DFT results

When the gas-phase reaction TeH(NMe2) → TeH2 + MeN=CH2 is calculated with r²SCAN-D4//PBE0-D3(BJ) (remark: not checked against measurements), the reaction enthalpy ΔH$_r$ at T = 298 K is 42.2 kJ mol⁻¹. We ran ωB97M-V//PBE0-D3(BJ) on the gas-phase reaction Zn(OtBu)2 + NH3 → Zn(NH2)(OtBu) + tBuOH (remark: not checked against measurements) and found that its reaction enthalpy ΔH$_r$ at T = 298 K is 17.6 kJ mol⁻¹, its ΔG$_{rxn}$ at 298 K and 1 bar is 8 kJ mol⁻¹, its ΔG$_{rxn}$ at 500 K and 1 bar is -1 kJ mol⁻¹ and its ΔG$_{rxn}$ at 700 K and 1 bar is -11 kJ mol⁻¹. When the gas-phase reaction IrH(CO)$_4$ + HCOOH → Ir(HCOO)(CO)$_4$ + H$_2$ is calculated with r²SCAN-D4//ωB97X-D3(BJ) (remark: the same calculation in ωB97M-V missed its lab check on transition metals' reaction enthalpies), the enthalpy change of the reaction at 298 K is 44.6 kJ mol⁻¹. When the gas-phase reaction P(iPr)3 → PH(iPr)2 + propene is calculated with ωB97M(2)//PBE0-D3(BJ) (remark: not checked against measurements), the reaction enthalpy ΔH$_r$ at T = 298 K is 90.8 kJ mol⁻¹. We ran ωB97M(2)//PBE0-D3(BJ) on the gas-phase reaction Ru(iPr-amd)2(CO)2 + H2 → RuH(iPr-amd)(CO)2 + HiPr-amd (iPr-amd: N,N'-diisopropylacetamidinato) (remark: not checked against measurements) and found that its reaction enthalpy ΔH$_r$ at T = 298 K is 85.7 kJ mol⁻¹. When the gas-phase ligand exchange TaI5 + Al(CH3)3 → Ta(CH3)I4 + Al(CH3)2I is calculated with ωB97M-V//ωB97X-D3(BJ) (remark: not checked against measurements), the enthalpy change of the reaction at 298 K is -41.2 kJ mol⁻¹, the reaction Gibbs energy Δ$_r$G at 100 °C and 1 bar is -49.3 kJ mol⁻¹, the reaction Gibbs energy Δ$_r$G at 200 °C and 1 bar is -51.9 kJ mol⁻¹, the reaction Gibbs energy Δ$_r$G at 300 °C and 1 bar is -54.5 kJ mol⁻¹ and the reaction Gibbs energy Δ$_r$G at 400 °C and 1 bar is -57.3 kJ mol⁻¹. We ran r²SCAN-D4//ωB97X-D3(BJ) on the gas-phase reaction RuO4 + B(OH)(OSiH3)2 → RuO3(OB(OSiH3)2)(OH) (second reactant: a molecular model of boron's hydroxyl; surface modeled: silica) (remark: not checked against measurements; a species has a lower, rearranged form) and found that its enthalpy change of the reaction at 298 K is 95.4 kJ mol⁻¹. When the gas-phase reaction Al(CH3)3 + SiH(NH2)3 → AlH(CH3)2 + Si(CH3)(NH2)3 (second reactant: a molecular model of a hydride on nitride; surface modeled: silicon nitride) is calculated with PBE0-D3(BJ)//ωB97X-D3(BJ) (remark: not checked against measurements; the pair has a much lower bound form, so the molecule may stay on the site instead), the enthalpy change of the reaction at 298 K is -4.4 kJ mol⁻¹. We ran CCSD(T)//PBE0-D3(BJ) on the gas-phase reaction SiH3(OEt) → SiH4 + MeCHO (remark: not checked against measurements) and found that its reaction enthalpy ΔH$_r$ at T = 298 K is 146.9 kJ mol⁻¹. When the gas-phase reaction Pt(acac)2 → Pt(acac) + acac (acac: acetylacetonate) is calculated with ωB97M-V//PBE0-D3(BJ) (remark: not checked against measurements), the reaction enthalpy Δ$_r$H at T = 298 K is 451.5 kJ mol⁻¹. When the gas-phase reaction Si(CH3)2(N(CH3)2)2 + SiH3NHSiH3 → Si(CH3)2(N(CH3)2)(N(SiH3)2) + HN(CH3)2 (second reactant: a molecular model of an imide bridge; surface modeled: silicon nitride) is calculated with r²SCAN-D4//ωB97X-D3(BJ) (remark: not checked against measurements), the enthalpy change of the reaction at 298 K is -20.9 kJ mol⁻¹. We ran ωB97M-V//ωB97X-D3(BJ) on ScBr$_3$ + Si$_2$H$_6$ → Sc(SiH$_3$)Br$_2$ + SiH$_3$Br (silylation, gas phase) (remark: not checked against measurements) and found that its enthalpy change of the reaction at 298 K is 131.5 kJ mol⁻¹, its reaction Gibbs energy Δ$_r$G at 100 °C and 1 bar is 123.0 kJ mol⁻¹, its reaction Gibbs energy Δ$_r$G at 200 °C and 1 bar is 121.0 kJ mol⁻¹, its reaction Gibbs energy Δ$_r$G at 300 °C and 1 bar is 119.1 kJ mol⁻¹ and its reaction Gibbs energy Δ$_r$G at 400 °C and 1 bar is 117.3 kJ mol⁻¹.